First-principles data

NbSeSH (space group R3m), -4.5% uniaxial strain along [11-20], other dimensions held by rVV10 -> reciprocal of the direction-averaged inverse hole effective mass 0.803 m₀, energy relative to the unstrained structure 23.15 meV per atom, uniaxial stress σ (positive in tension) -10.70 GPa
AlN (space group R3m) by MVS -> reciprocal of the direction-averaged inverse hole effective mass 0.764 m₀
Ba2SnOS3 (space group Immm) by rMGGAC (remark: doubtful) -> reciprocal of the direction-averaged inverse hole effective mass 0.808 m₀
C34H22S4 (space group C2/m), under an applied pressure of 1 GPa by DFT (LDA) -> reciprocal of the direction-averaged inverse hole effective mass 1.035 m₀
InIrF6 (space group R-3) by DFT-HSE06 (remark: doubtful) -> reciprocal of the direction-averaged inverse hole effective mass 6.199 m₀
InAl3STe5 (space group Cm) by rVV10 -> reciprocal of the direction-averaged inverse hole effective mass 0.402 m₀, Voigt–Reuss–Hill shear modulus 13.88 GPa, E_VRH 35.20 GPa, Poisson's ratio (Voigt–Reuss–Hill average) 0.268, longitudinal sound velocity v_l (polycrystalline) 3.080 km/s
Ta4Os2NiPdSn4 (space group I-4), -1.5% biaxial strain in the (001) plane by r²SCAN+rVV10 (remark: doubtful) -> reciprocal of the direction-averaged inverse hole effective mass 6.020 m₀
Pb2Sn6Se7S (space group Cm), (010)-plane biaxial strain: +2%, cell clamped out of plane by r²SCAN+rVV10 -> reciprocal of the direction-averaged inverse hole effective mass 0.274 m₀, energy relative to the unstrained structure 3.155 meV per atom, average in-plane normal stress (+ tensile, − compressive) 0.900 GPa